Computed values

Calculations on S1 Sb1 V2 (space group No. 160) with HSE12s+SOC yield a density of states within about 0.2 eV of the Fermi level of 0.818 states/eV per atom and a mean Fermi velocity of 2.890 10⁵ m/s.

Calculations on Cu2 Ga2 S1 Te3 (space group No. 5) with N12 yield a volume of 24.6 Å³/atom.

Calculations on Ba1 F6 Ni1 Zn1 (space group No. 149) with GGA-PBEsol yield a shear modulus (Hill average) of 22.19 GPa, a Young's modulus (Hill average) of 60.10 GPa, an elastic constant C11 of 101.4 GPa, an elastic constant C12 of 59.51 GPa, an elastic constant C13 of 53.46 GPa and an elastic constant C33 of 85.81 GPa.

Calculations on Al1 Mn1 Si1 (space group No. 139) (on the lattice of MnGaSi) with PET-OMat-S (machine-learned potential) (remark: without LO-TO splitting) yield a highest zone-center phonon frequency of 446 cm-1.